KSrCO3F (space group P-6m2), -0.75% [0001] uniaxial strain by GGA-PBE → mean electron effective mass 0.62 m_e
NbWO4 (space group Cmmm), -2.4% biaxial strain in the (100) plane by GGA-PBE → volume 11.1 Å³/atom
Cu2ScGaO4 (space group P-3m1) by MACE-MPA-0 (machine-learned potential) → shear modulus (Hill average) 45.51 GPa, Young's modulus (Hill average) 122.3 GPa, elastic constant C11 184.9 GPa, elastic constant C12 76.51 GPa, elastic constant C13 89.39 GPa, elastic constant C33 347.1 GPa
ordered Zr0.4Ti0.6N (space group C2/m) by SevenNet-l3i5 (machine-learned potential) → volume 10.7 Å³/atom
Mn6AuGaC2 (space group P4/mmm), (100)-plane biaxial strain: -0.5% by SevenNet-l3i5 (machine-learned potential) → energy relative to the unstrained cell 0.510 meV/atom, mean in-plane stress, positive in tension -1.373 GPa
FePtNi2 (space group Pmm2) by EAM (force field) → lowest optical phonon at the zone centre (negative if imaginary) 93.74 cm⁻¹
Zn2PBr, sheet, +1.5% uniaxial strain along a shortest lattice vector, other dimensions held by HSE06@PBE (remark: doubtful) → electron affinity 3.66 eV
CsLuS2O8 (space group C2/m), (100) in-plane biaxial strain of +1.5%, no out-of-plane cell relaxation by r2SCAN meta-GGA → computed smallest direct gap 6.176 eV